- La2Pt8As in Amm2, (010) surface: the study of adsorption in HSE06+D4 (starting from r2SCAN's structures) hydrogen adsorption energy E_ads at the HSE06-D4 level -1.13 eV